Within WC, TaO2 (tantalum dioxide) in I41/amd (remark: doubtful: it includes the strain energy of another functional's geometry) is found to have an energy relative to the rutile phase of 4.36 meV/atom.